DFT results

- α-cristobalite SiO₂(101) with a single-silanol density of 4.9 nm⁻², reaction In-O-H* + Zr(NMe2)4 → In-O-Zr(NMe2)3* + HNMe2 (next cycle's ligand exchange; following O-H* + InMe3 → O-InMe2* + CH4 and then O-InMe2* + H2O → O-InMe(OH)* + CH4 and then O-InMe(OH)* + H2O → O-In(OH)2* + CH4; the grafted In is bonded to one O and one OH of the surface), 1.63 nm² cell: transition-state theory on r²SCAN+rVV10 (remark: this method missed its lab check on barriers; a barrierless path may exist; a lower path may exist; the products lie above the transition state; the starting surface has a lower form) common logarithm of the rate coefficient in s⁻¹ for reaction from the adsorbed state at T = 100 °C 6.3, common logarithm of the rate coefficient in s⁻¹ for reaction from the adsorbed state at T = 200 °C 7.4, common logarithm of the rate coefficient in s⁻¹ for reaction from the adsorbed state at T = 300 °C 8.1, common logarithm of the rate coefficient in s⁻¹ for reaction from the adsorbed state at T = 400 °C 8.6